DFT results

We ran r²SCAN on HSE06 geometries on the sodium-boron pair (Na_i–B_Si) in α-quartz O2Si (charge -1, spin 1/2, about C1 symmetry, nucleus: Si with 4 O at 1.66 to 1.75 Å, with the most spin) (remark: this charge is never the stable one; the isotropic part lacks core polarization) and found that its isotropic ²⁹Si hyperfine coupling a is -962 MHz and its axial ²⁹Si hyperfine coupling b (A∥ = a + 2b) is -37.1 MHz.
We ran PBE0-D3(BJ)//ωB97X-D3(BJ) on the gas-phase dissociative ionization e⁻ + PtMe3(NH2) → PtMe2(NH2)⁺ + CH3 + 2 e⁻ (remark: not checked against measurements) and found that its thermochemical threshold energy at 0 K is 9.21 eV.
When interstitial O in loosely packed, low-density amorphous InGaZnO4 (5.53 g/cm³) (site mean) is calculated with HISS (remark: a learned potential made the glass; not checked against measurements; it may sooner change its charge at most sites; a lower hop is often missed), the lowest single-hop barrier (charge 0, the O-O bond passes to another pair of O) is 1.90 eV.
We ran HSE06 hybrid DFT on molybdenum at the titanium position (MoTi) in rhombohedral BaO3Ti (each chemical potential set to the energy per atom of the pure element) (remark: a hybrid suits this metal reservoir poorly; not checked against measurements) and found that its formation energy with Fermi level at valence band top (charge -2) is 10.57 eV.
When the reaction Mg(THF)* + THF(g) → Mg(THF)2* at a top Mg atom (originally bonded to 5 F) on MgF2(110) slab (1.58 nm² surface cell) is calculated with HSE06-D3(BJ)//r²SCAN+rVV10 (remark: not checked against measurements; a state may be metastable), the reaction energy of the ligand's uptake is 0.30 eV.
When a Ga atom (neighbours O at 1.84, 1.89 and 2.14 Å; H at 1.80 Å; nearest metal Zn at 2.70 Å; 1.8 Å from the defect) with the most spin in its sphere at an O vacancy holding one H (charge 0; as H on metal; the missing O was bonded to 2 Ga and 1 Zn; nearest metals Ga at 1.8 Å, Zn at 2.0 Å, Ga at 2.4 Å, Ga at 2.6 Å and Zn at 3.2 Å) in amorphous gallium zinc oxide with an atomic Ga:Zn ratio of 2:1 is calculated with HSE06 on r²SCAN geometries (remark: a learned potential made the glass; it may ionize in a larger cell; this form is never the stable one in HSE06), the net s spin on the atom (in its PAW sphere) is 0.128 electrons, the net p spin on the atom (in its PAW sphere) is 0.101 electrons and the net d spin on the atom (in its PAW sphere) is 0.008 electrons.
We ran transition-state theory on ωB97M-V//r²SCAN+rVV10 on the reaction O-H* + O-ZrCl3* → (O)2ZrCl2* + HCl (later ligand exchange; following O-H* + ZrCl4 → O-ZrCl3* + HCl; the grafted Zr is bonded to one O and two OH of the surface) on hydroxylated hexagonal La2O3(0001), with 10.0 OH per nm² (1.20 nm² cell) (remark: r2SCAN+rVV10 missed its lab check on barriers; a lower path may exist; may be largely strain; other bonds change too; the products lie above the transition state) and found that its log10 of the rate constant of crossing the barrier in s⁻¹ (100 °C) is -11.7, its log10 of the rate constant of crossing the barrier in s⁻¹ (200 °C) is -6.4, its log10 of the rate constant of crossing the barrier in s⁻¹ (300 °C) is -2.9 and its log10 of the rate constant of crossing the barrier in s⁻¹ (400 °C) is -0.4.
We ran HSE06 hybrid DFT on a Ge dangling bond (backed by three Ge) with B in place of the Ge near the interface of Al2O3 on Ge(001) (0.5 Å into the Ge from interface 2, the lower (001) face of Ge against Al2O3) (remark: one site in one model; this method missed its lab check) and found that its transition level above valence band of Ge (0/-1) is 0.42 eV.
When a surface Y atom (bonded to 5 O, and to O of the adsorbate; 1.2 Å below the adsorbate-free surface's top heavy atom) beside the adsorbed product of the step OH* + CF3COOH → O2CCF3* + H2O on hydroxylated bixbyite Y2O3(111), with 3.1 bridging OH per nm² (coverage 0.52 per nm²) is calculated with r²SCAN ΔSCF on r²SCAN+rVV10 geometries (remark: its lab check passed, but had no case like this; the product may have lower forms; less sure for a transition metal in a compound), the core-level Y 3d5/2 binding-energy shift (relative to the substrate's own line) is 0.66 eV, the initial-state part of the Y 3d5/2 shift (relative to the substrate's own line) is 0.57 eV and the final-state (screening) part of the Y 3d5/2 shift (relative to the substrate's own line) is 0.09 eV.
When Rh(CH2CHCH2)(CO)2 adsorbed on CH2CHCH2-precovered Rh(111) with 2.0 CH2CHCH2 per nm² (surface cell area 1.01 nm²) is calculated with rev-vdW-DF2 (remark: this method missed its lab check on clean surfaces), the adsorption energy (negative if bound) is -3.21 eV and the change in adsorption energy from the clean surface (positive if weaker) is 0.06 eV.
When Ti(CH3)Cl3 adsorbed on Al-terminated γ-TiAl(110) precovered with 17.5 Al per nm² (surface cell area 1.37 nm²) is calculated with r²SCAN+rVV10//rev-vdW-DF2 (remark: the same calculation in rev-vdW-DF2 missed its lab check on clean surfaces; the slab's lower magnetic state isn't used), the adsorption energy (negative if bound) is -0.40 eV.
When an O atom (neighbours In at 2.04 Å (which has 5 O), In at 2.07 Å (5 O), In at 2.28 Å (7 O); 3.88 Å from the defect) at an O vacancy with one H 2.9 Å away (charge -1; as H on metal; the missing O was bonded to 1 In, 1 Ga and 2 Zn; the metals nearest to the vacant site are Ga at 1.7 Å, In at 1.9 Å, Zn at 2.2 Å, Zn at 2.3 Å and In at 3.6 Å) in amorphous In-Ga-Zn-O (In:Ga:Zn = 3:2:1) is calculated with LAK on r²SCAN geometries (remark: such values missed their lab check; a learned potential made the glass; it may ionize in a larger cell; metals trap two of the electrons, and in HSE06 such forms are almost never as stable as charge +1), the quadrupole coupling C_Q of ¹⁷O is 5.30 MHz and the field-gradient asymmetry η is 0.39.
When Si–O scission (cluster: Si(CH3)F2-OSiH3, model for: low-k OSG, etchant: aq. OH⁻) (3 extra explicit H2O, [etchant] = 1 M, associative pathway) is calculated with LC-ωPBE-D3(BJ)/SMD//B3LYP-D4 (remark: this method missed its lab check; the change with temperature is unreliable), the log10 of the Eyring rate per bond in s⁻¹ (80 °C, 1 mol/L of etchant) is 4.7.
We ran ωB97X-D3(BJ) on the transition state of the gas-phase protolysis WH2Cp2 + CH3C(O)OH → WH(CH3C(O)O)Cp2 + H2 (singlet path) and found that its magnitude of the imaginary frequency is 531 cm-1, its W-H distance (additional bond between the two reactants) is 2.41 Å, its W-H Mayer bond order (additional bond between the two reactants) is 0.16 and its total Hirshfeld charge on the first reactant's atoms is 0.53 e.
We ran HSE06 hybrid DFT on F on O's site next to Sc on Hf's site in monoclinic HfO2 (space group P21/c) (charge +1, spin 1/2, on the O site with 3 Hf at a mean 2.08 Å, about C1 symmetry, nucleus: Hf with 7 O at 2.04 to 2.23 Å, 2.17 Å from the atom with the most spin) (remark: the isotropic part lacks core polarization) and found that its isotropic ¹⁷⁷Hf hyperfine coupling a is -17.5 MHz and its axial ¹⁷⁷Hf hyperfine coupling b (A∥ = a + 2b) is -0.81 MHz.
When an O atom (in O4Ru; bonded to Ru, and to Ge of the surface; one of 2 alike) of reacted RuO4 (inserted into a surface bond) on Ge(100)-(2×1), with one Cl on each dimer atom (coverage 0.78 per nm²) is calculated with HSE06 ΔSCF on r²SCAN+rVV10 geometries (remark: not checked against measurements; other products may be lower; less sure, as electrons probably drifted into a level that the hole pulls down), the core-level O 1s binding-energy shift (relative to O bonded to Ru in gaseous RuO4) is -3.43 eV.
When the calcium vacancy (VCa) in cubic CaF2 (space group Fm-3m) (net magnetization 1 μB (q = +1), 0 μB (q = 0)) is calculated with DD-r²SCAN (remark: such values missed their lab check), the vertical emission energy if radiative (electron capture at charge +1) is 5.59 eV, the vertical photoionization energy (electron release from charge 0) is 12.17 eV, the vertical emission energy if radiative (hole capture at charge 0) is 0.59 eV and the vertical photoionization energy (hole release from charge +1) is 7.18 eV.
When the reaction Mo(CH2CHCH2)Cp(CO)2* + O* → MoCp(CO)2* + CH2CH(CH2)O* on Mo(321) precovered with 10.8 O per nm² (1.67 nm² cell) is calculated with harmonic transition-state theory on RPBE//rev-vdW-DF2 (remark: an adsorbed state may be short-lived; it may split as it lands; the barrier may be far too high, as the path may not begin at the reactant's lowest pose; the surface itself rearranges; the program warned about an electronic state; the layer rearranges into a higher form than its reference, and a lower one may exist; the path's real top is probably higher; only an estimate, as no saddle converged; may be too fast, as any rise to the separated fragments isn't counted; further bonds break past the saddle), the log10 of the forward rate constant in s⁻¹ (200 °C, per site at unit coverages) is -44.0, the log10 of the forward rate constant in s⁻¹ (300 °C, per site at unit coverages) is -34.3 and the log10 of the forward rate constant in s⁻¹ (400 °C, per site at unit coverages) is -27.4.
When substitutional Nb on the N site (Nb_N) in freestanding monolayer h-BN is calculated with HSE06 hybrid DFT (remark: the same atoms are lower as another defect; such sites, shapes and spins missed their lab check), the net spin moment (charge +2) is 2 μB, the distance from the Nb atom to its nearest neighbour, B (charge +2) is 2.11 Å, the Bader charge of the Nb atom (charge +2) is 1.08 e, the net spin moment (charge +1) is 1 μB, the distance from the Nb atom to its nearest neighbour, B (charge +1) is 2.07 Å and the Bader charge of the Nb atom (charge +1) is 0.85 e.
When an ordered monolayer of the carboxylic acid C12H22O2 (R-COOH → RCOO* + ½ H2, R = undec-10-enyl) on bare RuAl(110) (3.99 molecules per nm², 1 per cell) is calculated with r²SCAN+rVV10 on rev-vdW-DF2 geometries (remark: not checked against measurements; r2SCAN+rVV10's magnetism here may be an artefact), the reaction energy per molecule (from the uncoated surface and the gas, negative if favourable) is -2.19 eV and the work function of the uncoated surface is 4.80 eV.
When the aqueous cleavage of the Si-Si bond of Si(SiH3)F2-SiH3 (a cluster model of silicon) by F⁻ (1 further explicit water, etchant at 1 mol/L, associative path) is calculated with LC-ωPBE-D3(BJ)/SMD//B3LYP-D4 (remark: this method missed its lab check; no saddle was found, so a constrained structure stands in for it; in ωB97M-V/SMD it lies below a neighboring minimum, so is no barrier from that side; with so few waters the separated reactants lie too high, so the etchant seems too reactive), the Gibbs energy of the first transition state relative to the separated reactants (Si-F forms, 25 °C) is 29.5 kJ/mol and the Gibbs energy of the second transition state relative to the separated reactants (Si-Si breaks, 25 °C) is 27.1 kJ/mol.
We ran ωB97M-V/C-PCM//B3LYP-D4 on the aqueous Hf(OH)3-OHf(OH)3 + H3PO4 reaction (Hf–O cleavage, HfO2 cluster model) (1 additional explicit water molecule(s), 1 M etchant, pathway starting with coordination of the new group to the metal) (remark: this method missed its lab check; includes the metal's uptake of water; the metal may hold too few waters; forms with a further bridge, which can be much lower, were left out) and found that its Gibbs energy of the fourth transition state relative to the separated reactants (Hf-O breaks, 25 °C) is -67.6 kJ/mol and its Gibbs energy of the product complex relative to the separated reactants (25 °C) is -69.1 kJ/mol.
When the surface reaction SiH3Cl(ads) → SiH3(ads) + Cl(ads) on Co/Si-terminated CoSi(100) initially covered with PF3 at 4.3 per nm² (surface cell area 1.17 nm²) is calculated with RPBE//rev-vdW-DF2 (remark: it may split as it lands), the activation barrier from the adsorbed reactant is 1.13 eV.
When the reaction SiHCl3* → SiHCl2* + Cl* on Si-terminated MnP-type RhSi(011) (axes b < a < c) precovered with 3.8 CH2CHCH2 per nm² (surface cell area 1.58 nm²) is calculated with RPBE//rev-vdW-DF2 (remark: the layer has a lower arrangement that the search missed; the layer rearranges into a higher form than its reference, and a lower one may exist; any barrier to entering the layer is left out; the saddle is mainly another motion than the bond's breaking; further bonds break past the saddle), the energy of the transition state relative to the gas-phase reactant is 0.91 eV.